First-principles data

pristine Ru(0001), reaction TiBr4 → TiBr3* + Br* at a full inhibitor layer of (dimethylamino)trimethylsilane (bound by SiMe3(NMe2) → SiC5H14N* + ½ H2; 1.9 per nm²), 1.57 nm² cell, gas at 10 Pa by transition-state theory on rev-vdW-DF2//r2SCAN+rVV10 (remark: not checked against measurements; from a constrained structure, not a true saddle; the inhibitors move aside, over an unknown barrier; the top may be a constrained point on the way into the layer; with estimated vibrations) → log10 of the reverse rate constant in s⁻¹ at 400 °C -2.1
amorphous HfO2 with 6.7 OH per nm², reaction InCp → In* + C5H5* (InCp = (cyclopentadienyl)indium), 1.19 nm² cell by ωB97M-V//r2SCAN+rVV10 (remark: r2SCAN+rVV10 missed its lab check on barriers; one patch of a glass that a learned potential made) → Ea from the adsorbed state 0.72 eV, ETS relative to the separated reactants -0.23 eV